Computed values

Calculations on PdNi3Ge4 (Pm) with DFT-PBEsol yield an E_f of -0.39 eV per atom. With RPBE, we obtain for monoclinic Pt3NiSi4 (#6) (+1% equibiaxial strain in (001)) a density of states N(E) averaged over approximately E_F ± 0.2 eV of 0.273 states/eV per atom. With DFT-PBEsol, we obtain for orthorhombic Mg2HfPbO6 (#38) a calculated bandgap energy of 0.98 eV. Calculations on rhombohedral TaCu5 (#167) with MACE-MPA-0 (machine-learned potential) yield a volume per atom of 13.1 Å³ per atom. Calculations on orthorhombic InGaAsSb (#25) with MACE-MPA-0 (machine-learned potential) yield an E_f of -0.19 eV per atom. With GFN1-xTB (tight binding), we obtain for monoclinic InGa5PAs5 (#8) (-1.5% equibiaxial strain in (010)) a strain energy per atom of 3.985 meV per atom and an average in-plane stress (σ_xx + σ_yy)/2 (tensile > 0) of -1.794 GPa. Calculations on orthorhombic AlB3P4 (#38) with DFT (LDA) (remark: doubtful: it includes the strain energy of another functional's geometry) yield an E_f of 0.23 eV per atom. Calculations on Ag with DFT-r2SCAN yield a mass density of 10.34 g/cc, an average nearest-neighbour interatomic distance of 2.904 Å, a unit-cell edge length a of 4.107 Å and an average distance from the Ag site to its 12 nearest neighbors of 2.904 Å. When it is measured, the density is 10.51 g/cm³ (hammered) and a = 4.09 Å (fcc, 300 K, derived from recommended density). Calculations on cubic BaMoO3 (P = 10 GPa) with PET-MAD-S 1.6 (machine-learned potential) yield a volume per atom of 12.5 Å³ per atom. Calculations on Rb2ZnCuCl6 (P-3m1) with DFT-PBEsol yield a volume per atom of 24.5 Å³ per atom. Calculations on orthorhombic PdNi7 (#47) with DFT-PBE yield a unit-cell edge length a of 2.559 Å, a b lattice parameter of 3.515 Å, a unit cell dimension c of 10.23 Å, a mass density of 9.335 g/cc, an average nearest-neighbour interatomic distance of 2.472 Å and a smallest first-neighbour distance of nickel of 2.455 Å. With DFT (LDA), we obtain for monoclinic TiPtIr2Si4 (#6) (P = 10 GPa) a unit-cell edge length a of 5.334 Å, a b lattice parameter of 3.471 Å, a unit cell dimension c of 6.022 Å, a mass density of 11.02 g/cc, an average nearest-neighbour interatomic distance of 2.391 Å and an average distance from the Ir site to its 12 nearest neighbors of 2.751 Å.